Simulation summary

Formula, Space group, Theory, Result
ZnMnSnO4, P4122, DFT-HSE06, largest sphere-integrated Mn moment magnitude 4.10 μB
MnMg2LiO4, I-4m2, DFT-HSE06, largest sphere-integrated Mn moment magnitude 3.38 μB
MoScAc2O6, P21/c, DFT-HSE06, largest sphere-integrated Mo moment magnitude 1.67 μB
TcSrBa2O6, P21/c, DFT-HSE06, largest sphere-integrated Tc moment magnitude 0.54 μB
C18H20CuN4O6, P-1, DFT-HSE06, largest sphere-integrated Cu moment magnitude 0.72 μB
MnFeF4, Pnc2, DFT-HSE06, largest sphere-integrated Mn moment magnitude 4.23 μB; largest sphere-integrated Fe moment magnitude 3.50 μB
Co4Ni3YO12, Im-3, DFT-HSE06, largest sphere-integrated Ni moment magnitude 0.97 μB
MnHgF6, R-3, DFT-HSE06, largest sphere-integrated Mn moment magnitude 2.54 μB
Ce3CmV4O16, C222, DFT-HSE06, largest absolute value of the integrated magnetization in a Cm atomic sphere 6.49 μB; largest sphere-integrated Ce moment magnitude 0.94 μB
KLi4Ag3Cl12, Im-3, DFT-HSE06, largest sphere-integrated Ag moment magnitude 0.29 μB
IrBiO4, C2/c, DFT-HSE06, largest sphere-integrated Ir moment magnitude 0.78 μB; largest sphere-integrated O moment magnitude 0.19 μB
RuKRb2F6, C2/m, DFT-HSE06, largest sphere-integrated Ru moment magnitude 0.65 μB
Ag5KF8, P1, DFT-HSE06, largest sphere-integrated Ag moment magnitude 0.57 μB; largest sphere-integrated F moment magnitude 0.12 μB
Li4FeRuO6, C2, DFT-HSE06, largest sphere-integrated Fe moment magnitude 4.00 μB; largest sphere-integrated Ru moment magnitude 1.68 μB
AuZnCuF6, C2/c, DFT-HSE06, largest sphere-integrated Cu moment magnitude 0.81 μB; largest sphere-integrated Au moment magnitude 0.61 μB
NaFe(SO4)F·2H2O, P21/m, DFT-HSE06, largest sphere-integrated Fe moment magnitude 3.44 μB